Computed values

Calculations on LaYMgAg (F-43m, #216) with r²SCAN yield a wavelength (dip in reflectance) of 480 nm and a reflectance (dip in reflectance) of 42 %.

Calculations on BaGdNiFeO5 (P4mm, #99) with r2SCAN+U yield a hole mass (in the ab plane) of 0.73 m_e and a hole mass (along c) of 37 m_e.

Calculations on Ca6In5Ge (Cmmm) with r²SCAN yield a nearest neighbours (Ca–Ge) of 3.16 Å and a nearest neighbours (Ca–In) of 3.20 Å.

Calculations on MnTh2N4 (I4/mmm, #139) with r²SCAN yield a quadrupole coupling size (Th) of 1860 MHz and a highest NQR line (Th) of 558 MHz.

With r2SCAN+rVV10, we obtain for Rb2TlPa3Se8 (Cm) a magnetic moment of 0.0 μB per atom.

Calculations on trolleite (Al4(PO4)3(OH)3) with r2SCAN+SOC yield a valence spin splitting of 0.00 meV, a valence spin splitting coefficient α of 0.00 eV Å, a conduction spin splitting of 0.00 meV and a conduction spin splitting coefficient α of 0.00 eV Å.

With r²SCAN, we obtain for HfTi2B6 (P6/mmm, #191) an interband ε2 (0.5 eV) of 33, an interband ε2 (0.75 eV) of 37, an interband ε2 (1 eV) of 36, an interband ε2 (1.25 eV) of 34, an interband ε2 (1.5 eV) of 29 and an interband ε2 (2 eV) of 23.

Calculations on Zr2Ni2Zn (P4/mbm, #127) with r²SCAN yield a mean Bader charge (Zr) of 1.49 e, a mean Bader charge (Ni) of -1.26 e and a mean Bader charge (Zn) of -0.46 e.

With r²SCAN, we obtain for Sc3AuN (Imma, #74) a shear modulus of 61.7 GPa, a Young's modulus of 160 GPa, a Poisson ratio of 0.29, a density of 6.82 g/cm³, a hydrostatic bulk modulus of 129 GPa and a universal anisotropy index of 0.44.

Calculations on NbCo2Al3 (P4/mmm, #123) with r²SCAN yield an elastic constant (C11) of 307 GPa, an elastic constant (C12) of 91.7 GPa, an elastic constant (C13) of 111 GPa, an elastic constant (C33) of 256 GPa, an elastic constant (C44) of 141 GPa and an elastic constant (C66) of 101 GPa.

With r2SCAN+rVV10, we obtain for KCeFeS3 (Cmcm, #63) a nearest neighbours (Fe–S) of 2.30 Å, a nearest neighbours (Ce–S) of 2.80 Å and a nearest neighbours (K–S) of 3.22 Å.

With r2SCAN+U, we obtain for FeIrO4 (P2/c, #13) a nearest neighbours (Ir–O) of 1.91 Å and a nearest neighbours (Fe–O) of 1.98 Å.

With r²SCAN, we obtain for KLiMoO4·H2O (Pbca, #61) an energy above hull of 0.0 meV/atom, a cohesive energy of 4.63 eV/atom and a density of 2.85 g/cm³.

With r²SCAN, we obtain for La2IrPdP2 (P-6m2, #187) a calculated band gap of 0.0 eV.

With r²SCAN, we obtain for NaTl2IrF6 (Fm-3m, #225) a mean Bader charge (Na) of 0.91 e, a mean Bader charge (Tl) of 0.89 e, a mean Bader charge (Ir) of 1.70 e and a mean Bader charge (F) of -0.73 e.

With r²SCAN, we obtain for Ca2AuGa3 (Cm, #8) a states at the Fermi level per eV per atom of its element (Ca 3d) of 0.39, a states at the Fermi level per eV per atom of its element (Au 5d) of 0.084, a states at the Fermi level per eV per atom of its element (Ga 4s) of 0.029 and a states at the Fermi level per eV per atom of its element (Ga 4p) of 0.42.

With r2SCAN+rVV10, we obtain for Y6AsTe2Se3 (C2/m, #12) a mean Bader basin volume (Y) of 16.5 Å³, a mean Bader basin volume (As) of 33.7 Å³, a mean Bader basin volume (Te) of 39.3 Å³ and a mean Bader basin volume (Se) of 31.9 Å³.

Calculations on Rb3Cd2O4 (C2/m) with HSE06 yield a calculated least direct gap of 0.33 eV.

With r²SCAN, we obtain for Ir6Ga3Sn2B2 (P-62m, #189) an electrons per atom (filled shells, Ir 5d) of 8.0, a band centre from the Fermi level (filled shells, Ir 5d) of -3.08 eV, an electrons per atom (filled shells, Ga 4s) of 1.1, a band centre from the Fermi level (filled shells, Ga 4s) of -6.80 eV, an electrons per atom (filled shells, Ga 4p) of 2.0 and a band centre from the Fermi level (filled shells, Ga 4p) of -4.18 eV.

With r²SCAN, we obtain for Y2GaSe (Cmcm, #63) a mean interband ε2 from 800 to 2500 nm of 24.

With r²SCAN, we obtain for HfCo6P4 (P-6m2, #187) a bulk modulus of 227 GPa.

With r2SCAN+rVV10, we obtain for C5H3ClCuN2O2 (Pbcm, #57) a mean Bader basin volume (Cu) of 9.6 Å³, a mean Bader basin volume (C) of 8.4 Å³, a mean Bader basin volume (O) of 15.8 Å³, a mean Bader basin volume (N) of 12.5 Å³, a mean Bader basin volume (H) of 5.7 Å³ and a mean Bader basin volume (Cl) of 31.9 Å³.

With r²SCAN, we obtain for Hf2Ru5B2As (P4/mbm, #127) a plasma frequency of 2.86 eV, a rms Fermi velocity of 3.57 ×10⁵ m/s, a resistivity times mean free path of 24.7 ×10⁻¹⁶ Ω m², a lowest plasma frequency of 1.70 eV, a highest plasma frequency of 4.33 eV and a resistivity times mean free path along best axis of 12.1 ×10⁻¹⁶ Ω m².

Calculations on NaFe3V3O12 (P1) with r2SCAN+U yield an electron density of states mass of 7.7 m_e, an effective density of conduction states at 300 K of 5.3e+20 per cm³, a distance to the next conduction band of its spin of 0.03 eV, a distance to the conduction bottom of the other spin of 0.08 eV, a hole mass of 34 m_e and a hole density of states mass of 9.6 m_e.